formula & theory & remark & result \\
\hline
Al on Au(110) in pseudomorphic registry & r²SCAN+rVV10 & this method missed its lab check on wetting; includes a change of the substrate itself; a form with a torn or sheared substrate is lower & per-atom energy of deposited monolayer 1 relative to the unstrained bulk metal (negative if the film wets the substrate) -0.80 eV; energy cost per atom of growing monolayer 2 from strain-free bulk metal 0.17 eV; surface energy change Δγ at 1 ML, with the film metal referenced to its bulk -1.08 J m-2; adsorption energy per atom of the first monolayer, free-atom reference (positive = exothermic) 4.54 eV; energy per atom to bury the first monolayer beneath the top substrate layer -0.07 eV \\
Rh on Fe(110) in pseudomorphic registry & r²SCAN+rVV10 & this method missed its lab check on wetting & per-atom energy of deposited monolayer 1 relative to the unstrained bulk metal (negative if the film wets the substrate) -0.10 eV; energy cost per atom of growing monolayer 2 from strain-free bulk metal 0.59 eV; energy cost per atom of growing monolayer 3 from strain-free bulk metal 0.39 eV; surface energy change Δγ at 1 ML, with the film metal referenced to its bulk -0.28 J m-2; adsorption energy per atom of the first monolayer, free-atom reference (positive = exothermic) 5.89 eV; energy per atom to bury the first monolayer beneath the top substrate layer 0.24 eV \\